{"formula": "La2Pd4Al3Si", "sg": "P-4m2, No. 115", "case": "indium dopant on a palladium site (site 2 of 3), site fraction 1/16", "xc": "PET-OMat-S (machine-learned potential)", "ΔE_sub [eV]": 1.2}
{"formula": "Nb2AuC", "sg": "R-3m, No. 166", "case": "neutral gold vacancy, 28 atoms per supercell, pure elements as reference", "xc": "DFT-r2SCAN", "defect formation enthalpy ΔH_f [eV]": 2.0}
{"formula": "lanthanum disilicate (La2Si2O7)", "sg": "C2/m, No. 12", "case": "(110) face, 17.0 Å slab", "xc": "HISS", "electron affinity χ [eV]": 1.0}
{"formula": "MgCd2ZnTe2S2", "sg": "Cmm2, No. 35", "xc": "DFT-HSE06", "S–neighbour distance averaged over the 4 closest atoms [Å]": 2.526}
{"formula": "PtIn2", "sg": "Fm-3m, No. 225", "case": "gallium dopant on an indium site, dopant: Ga, 6.25%", "xc": "N12", "DOS near E_F (about ±0.4 eV) [states/eV per atom]": 0.416}
{"formula": "InGa3P2Sb2", "sg": "R3m, No. 160", "case": "neutral antimony vacancy (next to 1 Ga and 3 In), 32 atoms per supercell, pure elements as reference", "xc": "DFT-r2SCAN", "remark": "doubtful", "defect formation enthalpy ΔH_f [eV]": 1.2}
{"formula": "Ti8Al2CN5", "sg": "P-3m1, No. 164", "case": "zinc dopant on an aluminum site, dopant: Zn, 16.7%", "xc": "DFT-HSE06", "DOS near E_F (about ±0.4 eV) [states/eV per atom]": 0.273}
{"formula": "YCu3Al2", "sg": "P6/mmm, No. 191", "case": "neutral yttrium-on-aluminum antisite defect, 54 atoms per supercell, pure elements as reference", "xc": "rVV10", "remark": "doubtful: it includes the strain energy of another functional's geometry", "defect formation enthalpy ΔH_f [eV]": 2.0}
{"formula": "TaVB3 (001) surface", "sg": "Cmcm, No. 63", "case": "7.6 Å slab", "xc": "DFT-PBEsol", "surface energy per unit area [J/m2]": 3.5}
{"formula": "MnPt7Si2 (100) surface", "sg": "I4/mmm, No. 139", "case": "5.9 Å slab", "xc": "HSE12s", "remark": "not the ground state; doubtful: it includes the strain energy of another functional's geometry", "surface energy per unit area [J/m2]": 1.9}
{"formula": "La5Ru2Ga", "sg": "Fmmm, No. 69", "case": "calcium dopant on a lanthanum site (site 1 of 3), site fraction 1/20", "xc": "DFT-HSE06", "ΔE_sub [eV]": 0.4}
{"formula": "TaNb3Ru5Co", "sg": "Cm, No. 8", "xc": "PET-OMat-S (machine-learned potential)", "bulk modulus [GPa]": 237}
{"formula": "Mo2S2SeTe", "case": "2D slab", "xc": "DFT-HSE06", "computed max. energy gap near E_F [eV]": 1.955, "computed occupied-unoccupied gap [eV]": 1.955}
{"formula": "Hf2V2C3", "sg": "C2/m, No. 12", "case": "yttrium dopant on a hafnium site, site fraction 1/10", "xc": "DFT-PBEsol", "DOS near E_F (about ±0.4 eV) [states/eV per atom]": 0.399}
{"formula": "Ti5Pd3 (110) surface", "sg": "P4/mmm, No. 123", "case": "4.1 Å slab", "xc": "DFT-HSE06", "remark": "doubtful: it includes the strain energy of another functional's geometry", "surface energy per unit area [J/m2]": 2.0}
{"formula": "CaSn2Br6", "sg": "C2/m, No. 12", "case": "2D slab, 1-layer", "xc": "r²SCAN-L", "E_vac − E_VBM [eV]": 6.6}
{"formula": "RbCrVCl6 (11-20) surface", "sg": "P312, No. 149", "case": "12.4 Å slab", "xc": "DFT-PBEsol", "surface energy per unit area [J/m2]": 0.3}
{"formula": "Cu4Al4S4Te3Se", "sg": "Pm, No. 6", "xc": "DFT-r2SCAN", "atomic volume [Å3/atom]": 22}
{"formula": "Rh8Ni6SnGe", "sg": "Cmmm, No. 65", "xc": "DFT-PBEsol", "ΔH_mix relative to Rh4Ni3Ge (I4/mmm) and Rh4Ni3Sn (I4/mmm) [meV per atom]": 9.617, "Poisson's ratio (Hill)": 0.332, "longitudinal sound speed in the polycrystalline material [km/s]": 5.659, "S-wave velocity of the polycrystalline material [km/s]": 2.839, "θ_D from elastic constants [K]": 405.7}
{"formula": "Hf2ZrTiS8", "sg": "Pm, No. 6", "xc": "r²SCAN+D3(BJ)", "computed VBM–CBM gap [eV]": 0.8}
{"formula": "BaSbAs2", "sg": "C2/m, No. 12", "xc": "PBEsol+D3(BJ)", "DOS near E_F (about ±0.4 eV) [states/eV per atom]": 0.163}
{"formula": "tetragonal perovskite strontium hafnate", "case": "sodium dopant on a strontium site, site fraction 1/6", "xc": "BEEF-vdW", "net spin magnetic moment per cell [Bohr magnetons]": 0.983, "maximum local spin moment [Bohr magnetons]": 0.077}
{"formula": "Zr4Mo4SiGe3", "sg": "Pm", "xc": "DFT-r2SCAN", "Si–neighbour distance averaged over the 9 closest atoms [Å]": 2.699, "Ge–neighbour distance averaged over the 9 closest atoms [Å]": 2.734}
{"formula": "SrNi2F6 (11-20) surface", "sg": "P-31m, No. 162", "case": "10.4 Å slab", "xc": "DFT-r2SCAN", "electron affinity χ [eV]": 3.9}
{"formula": "ZrTeSe4", "sg": "P2/m, No. 10", "case": "scandium dopant on a zirconium site, site fraction 1/4", "xc": "r²SCAN+D3(BJ)", "spectral reflectance at 589 nm [%]": 44.14, "589 nm refractive index": 3.795, "extinction coefficient at 589 nm": 2.045, "193 nm refractive index": 0.999, "extinction coefficient at 193 nm": 1.668}
{"formula": "InSiS3", "sg": "C2/m", "xc": "r²SCAN+rVV10", "computed VBM–CBM gap [eV]": 1.9}
{"formula": "Ca5Mg4Y", "sg": "P4/mmm, No. 123", "xc": "DFT-PBEsol", "computed VBM–CBM gap [eV]": 0.0}
{"formula": "PtSTe", "sg": "C2/m, No. 12", "case": "neutral sulfur-on-platinum antisite defect, 36 atoms/cell", "xc": "DFT-r2SCAN", "DOS near E_F (about ±0.4 eV) [states/eV per atom]": 0.254}
{"formula": "HfTa5Mo4 (110) surface", "sg": "P4/mmm, No. 123", "case": "9.1 Å slab", "xc": "DFT-HSE06", "DOS near E_F (about ±0.2 eV) [states/eV per atom]": 0.594}
{"formula": "Sc4RhPd3", "sg": "P4/mmm, No. 123", "xc": "DFT-r2SCAN", "unit cell dimension a [Å]": 3.233, "c lattice constant [Å]": 13.42}
{"formula": "Sc2S", "sg": "P4/nmm, No. 129", "xc": "DFT-HSE06", "DOS near E_F (about ±0.2 eV) [states/eV per atom]": 0.532}
{"formula": "stannite Cu2HgGeS4", "sg": "I-42m, No. 121", "case": "niobium dopant on a mercury site, site fraction 1/5", "xc": "r²SCANh", "computed max. energy gap near E_F [eV]": 0.535, "computed occupied-unoccupied gap [eV]": 0.535, "net spin magnetic moment per cell [Bohr magnetons]": 1, "maximum local spin moment [Bohr magnetons]": 0.750, "measured": "undoped Cu2HgGeS4 (high-temperature orthorhombic, Pmn21): band gap 1.6 eV"}